Computed values

| compound | space group | system | method | remark | result |
|---|---|---|---|---|---|
| near-interfacial Si-site C in the SiO2/4H-SiC(11-20) system | - | 2.3 Å into the 4H-SiC from interface 1, at a site bonded to 4 C | HSE | one site in one model; this method missed its lab check | isotropic C-13 hyperfine coupling of the atom with the most spin (charge state +1) 80.1 MHz |
| 1L-MoS2 | - | one impact of a neutral 5 eV F atom, incident along the normal, aimed at a point 0.1 Å from the highest Mo atom, on a line that passes 1.77 Å from S at the top and 1.80 Å from S at the top, slab at 0 K, at the moment of the greatest force on the projectile | RPBE on r2SCAN geometries | not checked against measurements; one trajectory, not a mean | potential energy (relative to the slab at rest and the projectile far away) 3.03 eV |
| bare β-Si3N4(0001) | - | reaction Ti(NMe2)3* → Ti(NMe2)2* + NMe2* (further dissociation; following Ti(NMe2)4 → Ti(NMe2)3* + NMe2*; the grafted Ti is bonded to three N of the surface), 1.50 nm² cell | RPBE//r2SCAN+rVV10 | not checked against measurements; the saddle may be that of another motion | activation barrier (from the start of the path) 0.65 eV; reverse barrier 0.01 eV |
| HO2⁻ oxidation of the Si–C bond of the low-k organosilicate model cluster Si(OH)2F–CH3 in water | - | 3 further explicit waters, etchant at 1 mol/L, multistep oxidation | r2SCAN-D4/SMD//B3LYP-D4 | this method missed its lab check | Gibbs energy barrier at 25 °C (largest rise from the reactants or any minimum reached first) 67.2 kJ/mol; log10 of the Eyring rate per bond in s⁻¹ (25 °C, 1 mol/L of etchant) 1.0 |
| gaseous Bi(OH)2 | - | name: dihydroxobismuth | binary-encounter-Bethe (BEB) theory on Hartree-Fock orbitals with an ωB97M-V threshold | this method missed its lab check | peak total electron-impact ionization cross section 7.74 Å² |
| defect complex of an oxygen vacancy and an added fluorine atom near the a-La2O3/a-SiO2 heterointerface | - | 1.8 Å into the amorphous La2O3 from interface 1 | HISS | one site in one model; the defect moves or rebonds away from this site; a lower structure may be missing; includes a wider rearrangement of the stack; an unsure charge correction; not checked against measurements | binding energy (positive if bound) relative to a free F atom (Fermi level at the VBM of amorphous La2O3) 6.17 eV |
| alpha-Al2O3 | R-3c, rhombohedral | H_i–Hf_Al complex, net spin 0 μB at charge +2 and 1 μB at charge +1, in a metastable form at charge +2 | HSE | one charge is never the lowest (negative U); the pair isn't bound at some charges; such values missed their lab check | relaxation energy (charge +2, from the geometry of charge +1) 4.63 eV; relaxation energy (charge +1, from the geometry of charge +2) 2.20 eV |
| Si0.5Ge0.5(100)-(2×1), with one Cl on each dimer atom | - | Cl atom (in Cl2MoO2; bonded to Mo; one of 2 alike) of reacted MoO2Cl2 (turned into Cl3MoO2 (with Cl from the slab, on Si)), coverage 0.82 per nm² | PBEsol ΔSCF on r2SCAN+rVV10 geometries | not checked against measurements; one random arrangement of the alloy; other products may be lower; less sure, as electrons probably drifted into a level that the hole pulls down | core-level Cl 2p3/2 binding-energy shift (relative to Cl bonded to Mo in gaseous MoO2Cl2) -2.82 eV |
| hydroxylated (111) surface of bixbyite-type In2O3, bearing 3.4 bridging OH groups per square nanometre | - | reaction O-H* + MgCp2 → O-Mg(C5H5)* + CpH (first ligand exchange), 1.78 nm² cell | r2SCAN+rVV10 | this method missed its lab check on barriers; a higher saddle may lie on the way; a lower path may exist | activation barrier (from the adsorbed state) 1.45 eV; transition-state energy (relative to the separated reactants) -0.26 eV; reverse barrier (from the adsorbed products) 1.34 eV; overall barrier (largest rise from any state to a later one, desorption included) 1.45 eV |
| polar Pca2₁ phase of Hf0.25Zr0.75O2 with 6.25 cat.% Mg and compensating vacancies on 3.12% of O sites | - | stress-free, one quasi-random Zr23Hf7Mg2O62 cell, single domain, axis 1 the long one and 3 along the polarization as counted from fluorite | GGA-PBEsol | not checked against measurements | elastic constant C44 69 GPa; elastic constant C55 71 GPa; elastic constant C66 96 GPa |
| aqueous [Sc(C3H2O4)(OH)(H2O)4] | - | pentagonal bipyramidal, singlet, ligand bound by 2 carboxyl O; ligand, in any protonation state: malonate | ωB97M-V/SMD//B3LYP-D4 with no outer waters | - | intrinsic atomic orbital charge on Sc 1.36 e; intrinsic atomic orbital charge on the malonate ligand -1.43 e; mean intrinsic atomic orbital charge per water ligand 0.15 e; intrinsic atomic orbital charge on the hydroxide ligand -0.52 e; intrinsic atomic orbital charge on the most positive H 0.435 e |
| defect complex of an oxygen vacancy and an added hydrogen atom near the a-HfO2/a-In2O3 heterointerface | - | 5.4 Å into the amorphous HfO2 from interface 1 | HISS | one site in one model; the defect moves or rebonds away from this site; a lower structure may be missing; the passivant doesn't stay bonded at the defect; includes a wider rearrangement of the stack; not checked against measurements | binding energy (positive if bound) relative to a free H atom (Fermi level at the VBM of amorphous In2O3) 5.86 eV; binding energy (positive if bound) relative to a free H atom (Fermi level at mid-gap of amorphous In2O3) 4.38 eV; binding energy (positive if bound) relative to a free H atom (Fermi level at the CBM of amorphous In2O3) 2.90 eV |
| gas-phase formation of WH4Cl and AlH2Cl from WH3Cl2 and AlH3 via ligand exchange | - | - | transition-state theory with Eckart tunneling on ωB97M-V//ωB97X-D3(BJ) | not checked against measurements; in ωB97M-V at 300 °C it's limited by collisions, so only an upper bound; one step's saddle wasn't found in DFT; part of the path wasn't followed, so the barrier may be higher; overstated, as the saddle lies below the reactants; the pair may be trapped as a complex; strong spin-orbit coupling is left out | log10 of the rate constant in cm³ molecule⁻¹ s⁻¹ (100 °C, high-pressure limit) -9.4; log10 of the rate constant in cm³ molecule⁻¹ s⁻¹ (200 °C, high-pressure limit) -9.3; log10 of the rate constant in cm³ molecule⁻¹ s⁻¹ (300 °C, high-pressure limit) -9.3; log10 of the rate constant in cm³ molecule⁻¹ s⁻¹ (400 °C, high-pressure limit) -9.2 |
| bare β-Mo2N(001) | - | ordered monolayer of the amine C8H19N (R-NH2 → RNH2*, R = octyl), 3.69 molecules per nm², 2 per cell | BEEF-vdW on rev-vdW-DF2 geometries | not checked against measurements; r2SCAN+rVV10's magnetism here may be an artefact | work function of the uncoated surface 4.06 eV |
| [Co(C3H4N2)2(OH)(H2O)3]⁺ in aqueous solution | - | octahedral, quartet, ligand bound by 2 ring N, protonated at ring N ×2; ligand, in any protonation state: pyrazole | ωB97M-V/SMD//B3LYP-D4 with no outer waters | - | HOMO energy -9.222 eV; LUMO energy (may be a diffuse state) 0.557 eV; continuum solvation energy -263.0 kJ/mol; dipole moment (about the center of mass) 5.80 D |
| zinc blende GaAs | - | Te_As–O_As complex, charge +1, spin 1/2, about C1 symmetry, nucleus: Ga with 3 As at 2.46 Å, with the most spin | r2SCAN on HSE06 geometries | this charge is never the stable one; the isotropic part lacks core polarization; in a test radical the isotropic part was over 25% off the all-electron value | isotropic ⁶⁹Ga hyperfine coupling a 1601 MHz; axial ⁶⁹Ga hyperfine coupling b (A∥ = a + 2b) 75.1 MHz |
| OH on Si-terminated CoSi2(111) with 9.9 N atoms per nm² preadsorbed | - | 1.12 nm² cell | rev-vdW-DF2 | the surface itself rearranges; the layer rearranges into a higher form than its reference, and a lower one may exist; may include a further rebuilding of the surface | shortest bond from adsorbate O to surface Si 1.62 Å; O-H bond length within the adsorbate 0.98 Å |
| fluorinated β-Ga2O3(010) with 11.6 F/nm² | - | ligand transfer F* + B(OCH3)3 → OCH3* + BF(OCH3)2, which hands OCH3 to a top Ga atom (originally bonded to 3 F and 2 O), 1.37 nm² cell | r2SCAN+rVV10 | the saddle may be that of another motion; the surface is metastable, as it has a lower form | zero-point correction to the activation barrier (from the adsorbed state) 0.02 eV; zero-point correction to the transition-state energy (relative to the separated reactants) 0.02 eV |
| Y2O3(111) (bixbyite, clean surface) | - | surface O atom (bonded to H and 3 Y; 0.2 Å above the adsorbate-free surface's top heavy atom) beside reacted MeOH (split into CH3O (on Y) and H (on O)), coverage 0.52 per nm² | PBEsol ΔSCF on r2SCAN+rVV10 geometries | its lab check passed, but had no case like this; other products may be lower | core-level O 1s binding energy (from the vacuum level of the adsorbate-free surface, calibrated to one measured line) 536.53 eV; core-level O 1s binding-energy shift (relative to the substrate's own line) 2.49 eV |
| surface-fluorinated monoclinic HfO2(-111) (F coverage: 18.3 atoms/nm²) | - | etch step *HfF4 + HF(g) → *HfF4-F + H (on 1 O) (HF splitting its H-F bond), at a site where one Hf atom starts bonded to O at 1.96, O at 1.98, O at 2.22, F at 2.01, F at 2.05, F at 2.14, F at 2.34 Å, 1.31 nm² cell | ωB97M-V//r2SCAN+rVV10 | not checked against measurements; the surface is metastable, as it has a lower form | activation barrier (from the adsorbed state) 1.33 eV; transition-state energy (relative to the separated reactants) 0.60 eV; reverse barrier (from the adsorbed state) 0.39 eV |
| diamond cubic Si | Fd-3m, cubic | Se_Si–In_Si complex, charge 0, spin 1/2, about C3v symmetry, nucleus: In with 3 Si at 2.51 Å and 1 Se at 2.74 Å, part of the defect, 4.12 Å from the atom with the most spin | DD-PBE0 on HSE06 geometries | probably depends on the cell's size; the isotropic part lacks core polarization | isotropic ¹¹⁵In hyperfine coupling a 15.9 MHz; axial ¹¹⁵In hyperfine coupling b (A∥ = a + 2b) 6.50 MHz |
| decomposition of surface-bound cyclopentadienyl into an adsorbed CCHCHCHCH ring and one hydrogen adatom on the aluminum-terminated (10-11) face of Ni2Al3 | - | - | harmonic transition-state theory on r2SCAN+rVV10//rev-vdW-DF2 | the same calculation in rev-vdW-DF2 missed its lab check on barriers; a much lower path may exist | log10 of the forward rate constant in s⁻¹ (200 °C) -1.6; log10 of the forward rate constant in s⁻¹ (300 °C) 1.0; log10 of the forward rate constant in s⁻¹ (400 °C) 2.9; log10 of the backward rate constant in s⁻¹ (300 °C, per site at unit coverages) -0.6 |
| pristine Ir(111) | - | surface Ir atom (bonded to 9 Ir, and to Cl of the adsorbate; 0.1 Å above the adsorbate-free surface's top heavy atom; one of 2 alike) beside intact adsorbed WOCl4, coverage 0.98 per nm² | r2SCAN ΔSCF on r2SCAN+rVV10 geometries | its lab check passed, but had no case like this; partly dissociated, with a bond stretched by over 18%; at best metastable, as a reacted form is lower | core-level Ir 4f7/2 binding energy (from the Fermi level, calibrated to one measured line) 60.60 eV; core-level Ir 4f7/2 binding-energy shift (relative to the substrate's own line) -0.21 eV; initial-state part of the Ir 4f7/2 shift (relative to the substrate's own line) -0.26 eV; final-state (screening) part of the Ir 4f7/2 shift (relative to the substrate's own line) 0.05 eV |
| Ta2C | P-3m1, trigonal | Sb in solid solution, rich limits set by the pure elements or spontaneous vacancies, ignoring other compounds | r²SCAN | not checked against measurements | equilibrium activation energy of diffusion as an interstitial, from its most stable site (Ta-rich) 7.84 eV; equilibrium activation energy of diffusion as an interstitial, from its most stable site (C-rich) 8.94 eV |